DFT results

When CuNa2SbS4 [I-42m, no. 121] is calculated with evGW0@r2SCAN, the calculated band gap is 1.68 eV.
When ordered Sc0.5Ga0.5N [R-3m, no. 166] is calculated with DFT (PBEsol) (remark: without LO-TO splitting), the highest zone-center phonon frequency is 638 cm-1.
When Na3TaS4 [I-42m] is calculated with HSE06 hybrid DFT, the formation energy is -1.24 eV/atom.
We ran r2SCAN+D3(BJ) on AuHfCl6 [P-1, no. 2] and found that its lowest optical phonon at the zone centre (negative if imaginary) is 60.13 cm⁻¹.
When Cs2RbKF4 [P2/m] is calculated with HSE12s (remark: without LO-TO splitting), the highest zone-center phonon frequency is 247 cm-1.
When PtMn [Pmma, no. 51] is calculated with HSE06 hybrid DFT, the net magnetic moment is 0.00 μB/atom.
When Sc2SeP [R3m, no. 160] is calculated with r2SCAN meta-GGA, the volume is 19.8 Å³/atom.
When Ba2CaSiO5 [P-42m] is calculated with DFT-LDA, the mean electronic relative permittivity is 3.563, the long-wavelength refractive index (mean over directions) is 1.888 and the birefringence (extraordinary less ordinary index) is -0.002.
We ran N12 on α-USrO4 (remark: without LO-TO splitting) and found that its highest zone-center phonon frequency is 704 cm-1.
We ran HSE06 hybrid DFT on cubic BP and found that its calculated band gap is 1.98 eV. Experiment gives it a band gap of 2.0 eV (zinc blende).
When ordered Cd0.75Zn0.25Se [P-4m2, no. 115] is calculated with HSE06 hybrid DFT, the calculated band gap is 1.64 eV.
We ran DFT-LDA on ordered RbSi0.5Ge0.5H3 [Pm, no. 6] and found that its volume is 16.2 Å³/atom.
We ran DFT (PBEsol) on Cu2ZnGeTe4 [I-42m] (remark: without LO-TO splitting) and found that its highest zone-center phonon frequency is 221 cm-1.
When TiCoCuIn [F-43m] is calculated with LAK, the formation energy is 0.01 eV/atom.
We ran DFT (PBEsol) on InGa2B2As5 [R3m] (at 1.5 GPa) and found that its volume is 19.5 Å³/atom.
When InAg3 [Pmm2, no. 25] is calculated with MS-B86bl (remark: doubtful: the k-mesh, or the interpolation on it, may be too coarse), the density of states within about 0.2 eV of the Fermi level is 0.271 states/eV per atom.